When Ag on Zn's site next to Mg on Zn's site in wurtzite ZnO (space group P63mc) (charge +1, spin 1, about C1 symmetry, nucleus: Zn with 4 O at 1.95 to 2.02 Å, 3.41 Å from the atom with the most spin) is calculated with hybrid DFT (HSE06) (remark: the isotropic part lacks core polarization), the ⁶⁷Zn Fermi contact parameter a is -5.80 MHz and the ⁶⁷Zn anisotropic hyperfine constant b (A∥ = a + 2b) is -0.62 MHz.